r2SCAN+rVV10 predicts that an α-In₂Se₃-structured Al₂Se₃ single layer (coherent polarization switching at fixed lattice, from fourfold-coordinated metal at the bottom and sixfold at the top, s = path length over all atoms) (remark: not checked against measurements) has an electric potential of the vacuum above relative to the vacuum below at s = 0.28 Å of -1.94 V, an electric potential of the vacuum above relative to the vacuum below at s = 0.57 Å of -1.86 V, an electric potential of the vacuum above relative to the vacuum below at s = 0.87 Å of -1.72 V, an electric potential of the vacuum above relative to the vacuum below at s = 1.18 Å of -1.48 V, an electric potential of the vacuum above relative to the vacuum below at s = 1.49 Å of -1.22 V and an electric potential of the vacuum above relative to the vacuum below at s = 1.82 Å of -0.88 V.